Simulation summary

| crystal | case | theory | remark | log₁₀ of the reaction probability per gas-surface collision at 300 °C, without blocking by the layer |
|---|---|---|---|---|
| (CH3)2NNH2(ads) → CH3N(CH2)NH2(ads) + H(ads) on Ru(0001) with 1.3 nm⁻² of preadsorbed 1,5-cyclooctadiene | 1.59 nm² cell, cod: 1,5-cyclooctadiene | harmonic transition-state theory on r2SCAN+rVV10//rev-vdW-DF2 | the same calculation in rev-vdW-DF2 missed its lab check on clean surfaces' barriers; any barrier to entering the layer is left out; may be too fast, as any rise to the separated fragments isn't counted | 0.0 |